First-principles data

Within rev-vdW-DF2//r2SCAN+rVV10, the etch step (*Si)GeF3 + HF(g) → *SiH + GeF4(g) (HF breaking the last Ge-Si back bond; once the site has reacted with 2 HF) on (2×1)-reconstructed Si0.5Ge0.5(100) surface with each dimer atom terminated by one hydrogen atom (at the Ge that starts bonded to F at 1.73, F at 1.75, F at 1.75 and Si at 2.39 Å, whose 2.39 Å bond breaks, 1.22 nm² cell) (remark: not checked against measurements; one random arrangement of the alloy) is found to have a ΔE_ads prior to reaction (< 0 when bound) of -0.41 eV. the reaction Mo((CH3)3CN)2(N(CH3)2)2* → Mo((CH3)3CN)(N(CH3)2)2* + (CH3)3CN* on Si-terminated tetragonal MoSi2(112) precovered with 4.8 Cl per nm² (1.65 nm² cell) was studied in r2SCAN+rVV10//rev-vdW-DF2 (remark: the same calculation in rev-vdW-DF2 missed its lab check on clean surfaces' barriers; the surface itself rearranges; the layer rearranges into a higher form than its reference, and a lower one may exist; only an estimate, as no saddle converged), where its reaction barrier measured from the adsorbed reactant equals 2.62 eV and its ETS relative to the gas-phase reactant equals 0.34 eV.